First-principles data

We ran r2SCAN on HoAgSn (space group No. 186) and found that its plasma frequency ω_p is 1.96 eV, its v_F,rms is 5.37 ×10⁵ m/s, its product of electrical resistivity ρ and carrier mean free path λ is 74.9 ×10⁻¹⁶ Ω m², its smallest principal plasma frequency is 1.35 eV, its Drude plasma energy (maximum over directions) is 2.21 eV and its ρλ along the most favorable axis is 61.4 ×10⁻¹⁶ Ω m².
We ran r2SCAN on VCrCoSi (space group No. 216) and found that its Si 3p orbital occupancy per atom is 3.0 and its band center ε_3p − E_F of occupied Si states is -4.62 eV.
When ZnIrTaO₆ (space group No. 102) is calculated with r2SCAN, the ratio of bulk modulus to shear modulus is 2.41, the speed of sound (longitudinal) is 6.09 km s⁻¹, the shear sound velocity is 3.15 km s⁻¹, the mean sound velocity v_m is 3.52 km s⁻¹, the Θ_D is 470 K and the minimum lattice thermal conductivity is 1.4 W m⁻¹ K⁻¹.
We ran r²SCAN+rVV10 on Sn₃Sb (space group No. 123) and found that its ε″ (interband, 3 eV) is 3.9 and its ε″ (interband, 5 eV) is 3.7.
When SrFeF5 (space group C2/c) is calculated with r²SCAN+U, the hull distance is 32 meV atom⁻¹ and the density is 3.52 g/cm^3.
When KTlBi (space group C2/m) is calculated with HSE06, the calculated fundamental gap including spin–orbit effects is 0.00 eV.
When hoernesite (Mg₃(AsO₄)₂·8H₂O) is calculated with r²SCAN+rVV10, the valence-band density-of-states effective mass is 12 m_0, the valence band effective density of states N_v at 300 K is 1.1e+21 per cm³ and the splitting of the top two valence bands is 0.01 eV.
When SrYAuS₃ (space group No. 63) is calculated with r2SCAN, the shear modulus of elasticity is 17.4 GPa, the tensile modulus is 47.6 GPa, the Poisson coefficient is 0.37, the density is 5.68 g/cm^3, the bulk modulus under hydrostatic loading is 59.3 GPa and the elastic anisotropy (universal index) is 15.
We ran r2SCAN on Ti₈InBi₂ (space group No. 12) and found that its magnetization M is 0.00 μB per atom.
We ran r2SCAN on Sc₃PtAl₃Si₂ (space group No. 189) and found that its g(E_F) is 0.41 per eV per atom.
We ran r2SCAN on Na₄Cr₃UO₁₄ (space group No. 2) and found that its heat of formation is -2.25 eV per atom.
We ran r2SCAN on Zr2NiPd (space group Amm2) and found that its CIE 1976 lightness is 77, its CIE 1976 a* coordinate is -1, its b* (CIELAB color) is 3 and its chroma in the CIE L*a*b* colour space is 3.
When C19H17N (space group P21) is calculated with r²SCAN+rVV10, the density of states effective mass for electrons is 7.1 m_0, the N_C (300 K) is 4.8e+20 per cm³, the energy separation to the next conduction band is 0.00 eV, the hole effective mass m_p* is 14 m_0, the valence-band density-of-states effective mass is 9.9 m_0 and the valence band effective density of states N_v at 300 K is 7.8e+20 per cm³.
When BaAgPuSe₃ (space group No. 63) is calculated with r²SCAN+rVV10, the CBM effective mass is 6.10 m_0.
We ran r²SCAN+rVV10 shifted to the HSE06 gap on Cs₂NaSe₂ (space group No. 12) and found that its RI (long-wavelength limit) is 2.00, its optical permittivity ε_opt is 4.00, its index of refraction n for 589 nm light is 2.23, its Δn(λ → ∞) is 0.158, its birefringence at 589 nm is 0.353 and its threshold energy for direct absorption of 1 per micrometer is 2.14 eV.
When ZrTi₅ (space group No. 65) is calculated with r2SCAN, the EFG tensor eigenvalue V_zz for Zr is -0.75 ×10²¹ V/m², the η of the EFG at Zr is 0.80, the magnitude of C_Q(Zr) is 3.20 MHz and the highest Zr NQR frequency is 0.876 MHz.
When UAsSe₄ (space group No. 10) is calculated with r²SCAN+rVV10, the electron effective mass along [010] is 3.1 m_0 and the effective mass of electrons at an angle of 3° to the crystallographic c axis is 3.2 m_0.
When Ce₃YN₄ (space group No. 65) is calculated with r2SCAN, the average Bader volume per Ce atom is 17.9 Å^3, the average Bader volume per Y atom is 13.7 Å^3 and the average Bader volume per N atom is 15.0 Å^3.
When Rb₂In₃Br₈ (space group No. 12) is calculated with r²SCAN+rVV10, the heat of formation is -1.23 eV per atom.
When LiInAl₂Cl₈ (space group No. 164) is calculated with r²SCAN+rVV10, the shortest Al–Cl distance is 2.12 Å, the shortest Li–Cl distance is 2.55 Å and the shortest In–Cl distance is 3.23 Å.
When NaLi₂Bi₃S₆ (space group No. 12) is calculated with r2SCAN, the CBM effective mass is 0.31 m_0.
When Ta₃FeRu₂ (space group No. 65) is calculated with r2SCAN, the shear modulus of elasticity is 87.2 GPa, the tensile modulus is 234 GPa, the Poisson coefficient is 0.34, the density is 14.4 g/cm^3, the bulk modulus under hydrostatic loading is 250 GPa and the elastic anisotropy (universal index) is 0.04.
We ran r²SCAN+U on CoMn3O8 (space group P63mc) and found that its CBM effective mass is 6.00 m_0.
When Tl₂ZnGeCl₆ (space group No. 148) is calculated with r²SCAN+rVV10, the Ge 4s-band center vs. VBM (occupied states) is -5.87 eV, the Ge 4p orbital occupancy per atom is 1.5, the Cl 3p orbital occupancy per atom is 5.5 and the Cl 3p-band center vs. VBM (occupied states) is -2.72 eV.